| crystal | space group | system | theory | remark | result | lab value |
|---|---|---|---|---|---|---|
| AuSn2SiAs3 | Pc | - | r2SCAN+rVV10 | - | volume 23.1 Å³/atom | - |
| MnTeCl6 | Pnn2 | - | r2SCAN+rVV10 | - | max. atomic moment 4.38 μ_B; saturation magnetisation μ_0M_s 0.00 T; energy advantage of parallel spin alignment over the best alternative arrangement -7 meV per magnetic atom | - |
| MnSbO4 | I4_1md | - | r2SCAN+U | - | volume 11.0 Å³/atom | - |
| Mn2FeBe | Imm2 | - | r²SCAN | - | total magnetic moment per atom 0.00 μ_B/atom | - |
| TaMoO | C2 | - | r²SCAN | - | density 11.06 g/cm^3; decomposition energy (negative if stable) 202 meV per atom; cohesive energy per atom 6.82 eV atom⁻¹; total density of states (TDOS) at EF 0.34 per eV per atom | - |
| HfZn3 | Cmcm | - | r²SCAN | - | shear modulus of elasticity 41 GPa; elastic modulus 109 GPa | - |
| FeHgSn2 | P1 | - | r²SCAN | - | volume 27.4 Å³/atom | - |
| YIn3O3 | P6/mmm | - | r²SCAN | - | total magnetic moment per atom 0.00 μ_B/atom | - |
| Hf3Ta2Al2Si | Cmcm | - | r²SCAN | - | density 11.12 g/cm^3; decomposition energy (negative if stable) -4 meV per atom; cohesive energy per atom 6.39 eV atom⁻¹; total density of states (TDOS) at EF 0.34 per eV per atom | - |
| LaRh2Ga2 | P4/nmm | - | r²SCAN | - | formation energy from the elements -0.89 eV atom⁻¹ | - |
| FeCuAsI | C2/m | - | r2SCAN+rVV10 | - | formation energy from the elements -0.10 eV atom⁻¹ | - |
| Cu3SnO5 | P2_12_12_1 | - | r2SCAN+U | - | density 6.51 g/cm^3; decomposition energy (negative if stable) 70 meV per atom | - |
| Zn2ZrS4 | P4_122 | - | r2SCAN+rVV10 | - | density 4.16 g/cm^3; decomposition energy (negative if stable) 119 meV per atom; cohesive energy per atom 4.30 eV atom⁻¹ | - |
| AgTaSb2Te6 | P21/m | - | r2SCAN+rVV10 | the magnetic order is undecided | total magnetic moment per atom 0.08 μ_B/atom | - |
| CoTa2S6 | Pm | - | r2SCAN+rVV10 | - | total magnetic moment per atom 0.00 μ_B/atom | - |
| MnTi2O6 | P4_2/mnm | - | HSE | - | formation energy from the elements -2.65 eV atom⁻¹ | - |
| Mn3Pt | P-4m2 | - | r²SCAN | - | bulk modulus 122 GPa | Mn3Pt (Pm-3m): bulk modulus = 111 GPa |
| CsFeI4 | Pnma | - | r2SCAN+U+rVV10 | - | calculated Eg^dir 1.56 eV | - |
| Bi2MnO6 | P312 | - | r²SCAN | - | total magnetic moment per atom 0.00 μ_B/atom | - |
| ScTi4Co3Pd12 | R3m | - | r²SCAN | - | shear modulus of elasticity 82 GPa; elastic modulus 215 GPa | - |
| Bi2GaSnTe6 | P2_1/m | - | r2SCAN+rVV10 | - | density 6.81 g/cm^3; decomposition energy (negative if stable) 27 meV per atom; cohesive energy per atom 2.93 eV atom⁻¹; total density of states (TDOS) at EF 0.22 per eV per atom | - |
| ordered K2Hg0.5Cd0.5As0.5P0.5 | R3m | (11-26) facet | r²SCAN | perhaps lowered by a distortion | E_surf 0.29 J/m2 | - |
| MnCr2O4 (manganese(II) chromite) | Fd-3m | - | r2SCAN+U | - | density 4.91 g/cm^3; decomposition energy (negative if stable) -46 meV per atom | density = 4.97 g/cm³ (cubic, 293 K) |
| Sr5Mn2O9 | C2/m | - | r2SCAN+U | - | max. atomic moment 2.56 μ_B; saturation magnetisation μ_0M_s 0.00 T; energy advantage of parallel spin alignment over the best alternative arrangement -37.3 meV per magnetic atom | - |
| Al6WO12 | R-3 | (11-26) facet | r²SCAN | - | E_surf 1.66 J/m2 | - |
| GdZn3O4 | P3 | - | r²SCAN | the magnetic order is undecided | total magnetic moment per atom 0.10 μ_B/atom | - |
| BeSiP2 | I-42d | - | r²SCAN | - | bulk modulus 100 GPa | - |
| NiSnSb2S6 | P2_1/c | - | r2SCAN+rVV10 | - | volume 21.4 Å³/atom | - |
| CoAlCrBSe6 | P-3 | - | r2SCAN+rVV10 | - | volume 20.3 Å³/atom | - |
| Sr3Al2P4 | C2/c | - | HSE | - | calculated bandgap energy 1.97 eV | - |
| V3O4 | Fdd2 | - | r2SCANh | - | total magnetic moment per atom 0.29 μ_B/atom | - |
| NiBTe3 | R-3 | - | r2SCAN+rVV10 | - | volume 21.7 Å³/atom | - |